Simulation summary

Task: estimate the rev-vdW-DF2 result for the band of the antisymmetric C-H stretch of CH3 bonded to O (6 modes per cell) at the reacting site after the step Hf-O-H* + Ti(OMe)4 → Hf-O-Ti(OMe)3* + MeOH (earlier: HfCl4 binds at O-H and loses Cl as HCl, then H2O replaces the grafted group's Cl with OH, releasing HCl (three times)) on low-cristobalite SiO₂(101) (single-silanol coverage: 4.9 nm⁻²) (1.6 nm² per periodic cell) (remark: the product may have lower forms).
Answer: mean length of the stretching bonds 1.103 Å